Calculated properties

compound  case  functional  remark  quadrupole coupling eQVzz/h of ¹¹⁵In [MHz]
c-indium oxide  silver on the indium site (Ag_In), charge -1, spin 1/2, on the In site with 6 O at a mean 2.19 Å, about C2 symmetry, nucleus: In with 6 O at 2.14 to 2.24 Å, 3.77 Å from the atom with the most spin, mean of 2 alike  r²SCAN on HSE06 geometries  the sign means little, as η is near 1  81.4